Simulation summary

1. BaMg6Cd2 in P4/mmm: r2SCAN real part of the dielectric function at 633 nm -16, imaginary permittivity ε″ at 633 nm 14